Calculated properties

With HISS, we obtain for the •Si≡O3 defect near the SiO2/Si(001) interface (3.1 Å into the amorphous SiO2 from interface 1, total charge 0, reaction: Si• + H2O → Si-OH + H) (remark: one path at one site in one model; the bonds that change differ from those named; the released atom ends up bonded, not free; not checked against measurements) a transition-state energy, ETS, with the bare neutral dangling bond and H2O in the gas phase as the energy zero of 0.17 eV and a final-state energy, EFS, with the bare neutral dangling bond and H2O in the gas phase as the energy zero of -1.64 eV.

With DFT (r2SCAN), we obtain for a Si DB backed by three Si atoms near the Si(001)/HfO2 interface (0.7 Å into the Si from interface 2, the lower (001) face of Si against HfO2, total charge 0, reaction: Si• + H2O → Si-OH + H) (remark: one path at one site in one model; the bonds that change differ from those named; the released atom ends up bonded, not free; only one step of a longer route, starting from an intermediate; not checked against measurements) a transition-state energy, ETS, with the bare neutral dangling bond and H2O in the gas phase as the energy zero of -0.63 eV and a final-state energy, EFS, with the bare neutral dangling bond and H2O in the gas phase as the energy zero of -2.32 eV.